Calculated properties

In3P2Sb in #44
functional: r2SCAN meta-GGA
density: 5.117 g/cc
average nearest-neighbor distance: 2.599 Å
lattice parameter a: 4.321 Å
length of lattice vector b: 12.97 Å
unit-cell parameter c: 6.115 Å
⟨dNN⟩ (P site, 4-fold coordination): 2.578 Å

Fe3Al3Te4O4 in #160
functional: GGA-PBE
density: 5.432 g/cc
average nearest-neighbor distance: 2.141 Å
lattice parameter a: 6.905 Å
unit-cell parameter c: 18.28 Å
⟨dNN⟩ (Te site, 4-fold coordination): 2.838 Å

Ga2AlN3 in #156, P3m1-ordered, unlike-pair fraction 17%
functional: GGA-PBEsol
density: 5.214 g/cc
average nearest-neighbor distance: 1.920 Å
lattice parameter a: 3.158 Å
unit-cell parameter c: 15.37 Å

NaBaZrBiO6 in #131
functional: r2SCAN meta-GGA
density: 6.375 g/cc
average nearest-neighbor distance: 2.251 Å
lattice parameter a: 5.892 Å
unit-cell parameter c: 8.353 Å